[r2SCAN] praseodymium iron germanide (PrFeGe3) (No. 107), (110) surface plane, terminated by a half layer of Ge over PrFeGe: outward relaxation of surface Ge atoms relative to the slab center = -0.23 angstrom
[r2SCAN+rVV10 with HSE06 band edges] Ba2CaAl2P4 (C2/m), Dy on Ca's site, in the growth that favours it most: formation energy (EF = Eg/2) = -0.22 eV
[r2SCAN+rVV10] α-Hg3S2Cl2 (I213), (100) surface, ending in half a plane of Cl over half a plane of Hg, half a plane of Cl and Hg, from the bulk band edges: valence band maximum below the vacuum level = 7.27 eV
[r2SCAN] zinc cobalt palladium oxide (ZnCoPdO4) (No. 74), (011) surface plane, terminated by a half layer of Pd over Zn: occupied surface-state energy relative to the VBM = 0.16 eV, tensile surface stress τ averaged over in-plane directions = 1.6 N/m
[r2SCAN with HSE06 band edges] O7P2Si (No. 176), Si-site Al (remark: further charges may be stable): FWHM at 300 K of the luminescence from electron capture by a centre of charge 0 = 0.98 eV
[HSE06] lutetium zirconium oxide (Lu4Zr3O12) (No. 1), Zr self-interstitial: (0/+1) level relative to the valence band maximum = 4.69 eV, (0/+1) level's depth below the conduction band minimum = 1.26 eV, (-1/0) level relative to the valence band maximum = 4.95 eV, (-1/0) level's depth below the conduction band minimum = 1.01 eV
[r2SCAN with HSE06 band edges] potassium silver sulfide (K2Ag4S3) (No. 12), S vacancy, atomic position 4i: 0.03, 0, 0.78 (remark: further charges may be stable): zero-phonon line energy E_ZPL for capture of an electron by the defect with charge +2 = 0.56 eV, Franck–Condon shift for electron capture at charge +2 = 0.75 eV, average phonon energy ⟨ħω⟩ for electron trapping at a defect of charge +2 = 14 meV, lower bound to the Huang-Rhys S factor for electron capture at a centre in charge state +2 = 55.5, classical barrier for electron capture by multiphonon emission at a center of charge +2 = 0.01 eV
[r2SCAN with HSE06 band edges] strontium indium tantalum oxide (Sr2InTaO6) (No. 14), In on the Sr site: no-phonon line energy for hole trapping by the defect in charge state -1 = 3.23 eV, E_rel (h⁺ capture at q = -1) = 1.20 eV, average phonon energy for hole capture in charge state -1 = 42 meV, lower bound on the electron–phonon coupling strength (Huang–Rhys S) for hole capture at defect charge -1 = 28.7, classical activation energy for non-radiative capture of a hole by the defect with charge -1 = 0.86 eV, luminescence peak if a centre of charge -1 captures a hole radiatively = 2.03 eV
[r2SCAN+rVV10] rubidium calcium magnesium bromide (Rb2CaMgBr6) (No. 225): formation energy from the elements = -2.01 eV/atom
[r2SCAN] Cu2ZnSiTeS3 (Cm), self-trapped hole (remark: no self-trapped carrier was found): trapping energy E_trap = 0.00 eV
[HSE06] NaLiCO3 (P1), (001) surface, ending in Na over O, from the bulk band edges: valence band maximum below the vacuum level = 5.87 eV
[r2SCAN+U] yttrium vanadium oxide (Y3VO6) (No. 148), (11-20) surface plane, terminated by O over 2 Y, from the bulk band edges: CBM depth below vacuum = 2.71 eV
[r2SCAN] Ca3Cu2Al7 (R-3m), (10-11) surface, ending in Ca over Al, Ca and Cu and, on the other side, ending in Al over Ca and Cu: average surface formation energy = 1.08 J m-2, mean direction-averaged surface stress (tensile positive) = 1.1 N/m
[r2SCAN with HSE06 band edges] GeIrSe (No. 4), Se-site Cl, Wyckoff 2a (0.34, 0.26, 0.94), at the chemical potential limit that most favors the defect: formation energy (EF = Eg/2) = 1.06 eV
[r2SCAN with HSE06 band edges] BO3PSr3 (No. 194), P-site C: no-phonon line energy for hole trapping by the defect in charge state -1 = 1.87 eV, E_rel (h⁺ capture at q = -1) = 0.57 eV, average phonon energy for hole capture in charge state -1 = 39 meV, lower bound on the electron–phonon coupling strength (Huang–Rhys S) for hole capture at defect charge -1 = 14.8, classical activation energy for non-radiative capture of a hole by the defect with charge -1 = 0.73 eV, luminescence peak if a centre of charge -1 captures a hole radiatively = 1.30 eV
[r2SCAN] AgCuZnSiS4 (No. 7), randomly mixed alloy: average nearest-neighbor distance d(Ag–S) = 2.53 angstrom, average nearest-neighbor distance d(Cu–S) = 2.33 angstrom